At the r²SCAN+rVV10 with HSE06 band edges level, PdSe₂(001) deposited on GaSb(110) shows a band offset CBM(PdSe₂) − CBM(GaSb) of -0.20 eV.

At the DFT (r2SCAN) level, TiIrPdAl (I-4m2) shows a principal component of the electric field gradient at the iridium site of -10.9 ×10²¹ V/m² and a quadrupole asymmetry parameter for iridium of 0.00.

According to r²SCAN + spin-orbit coupling, monoclinic In1 Ta2 Ti4 (C2/m) has a MAE density of 2.24 MJ/m³, a magnetocrystalline anisotropy energy of 0.45 meV per magnetic atom, an anisotropy field of 13 T, a magnetic hardness parameter √(K/(μ₀M_s²)) of 3.79 and a theoretical maximum energy product of 39 kJ/m³.

At the DFT (r2SCAN) level, orthorhombic Hg2 S3 Zn1 (Cmc2₁) shows a h⁺ polaron eff. mass of 0.96 m₀.